{"compound": "InPd2", "space_group": "Pnma", "method": "TASK", "remark": "not checked against measurements", "Fermi surface area summed over both spins [Å⁻²]": 24.0, "mean Fermi velocity [×10⁵ m/s]": 8.01, "density of states at the Fermi level [states/(eV atom)]": 0.368}
{"compound": "AlLuSi", "space_group": "Cmcm", "method": "r²SCAN + SOC", "remark": "not checked against measurements", "Fermi surface area summed over both spins [Å⁻²]": 16.4, "mean Fermi velocity [×10⁵ m/s]": 7.71, "density of states at the Fermi level [states/(eV atom)]": 0.262}